Computed values

GaP (P6₃/mmc, No. 194), at p = 1.5 GPa by HSE06 => calculated Eg (direct) 1.227 eV [measured: GaP (F-43m) at ambient pressure: smallest direct gap 2.78 eV (298 K, at zone centre)]